Computed values

[r2SCAN] FrK5F6 (C2/m): zz component of the Fr electric-field-gradient tensor in its principal axis system = 4.84 ×10²¹ V/m², EFG asymmetry (Fr) = 0.51
[r2SCAN+U] Ca2FeMoO6 (C2/m): Néel temperature T_N = 16 K, MFA critical temperature T_c = 25 K, paramagnetic Curie temperature θ_p = -69 K, magnon bandwidth = 6.1 meV, maximum spin wave speed c_max = 4.2 km/s, minimum spin-wave velocity = 1.8 km/s